First-principles data

Formula & Symmetry & Theory & Remark & Formation energy from the elements [eV/atom] \\
\hline
Hf2ZrTiO8 & C2/m & MS2 & doubtful: it includes the strain energy of another functional's geometry & -3.5 \\
Al3PAs2 & P-3m1 & PET-OMat-S (machine-learned potential) & - & -0.2 \\
PtNi5TaTi & Pmm2 & PET-OMat-S (machine-learned potential) & - & -0.4 \\
Mg6YLu & P4/mmm & PBEsol & - & 0.0 \\
WNb2Se6 & C2/m & r²SCAN+SOC & doubtful: it includes the strain energy of another functional's geometry & -0.8 \\
Ti4Al3 & P6/mmm & LDA & doubtful: it includes the strain energy of another functional's geometry & -0.4 \\
Ag8SbP2 & C2/m & optPBE-vdW & - & 0.1 \\
InAu4Ca5 & P4/mmm & HSE06 & doubtful: it includes the strain energy of another functional's geometry & -0.7 \\
PtSiGe & I-4 & r2SCAN & - & -0.3 \\
Pd2PtFe2Mn & C2/m & LDA & doubtful: it includes the strain energy of another functional's geometry & 0.0 \\
W3SiC & Cmcm & rVV10 & doubtful: it includes the strain energy of another functional's geometry & 0.1 \\
MoAs & Cmcm & r2SCAN & - & -0.2 \\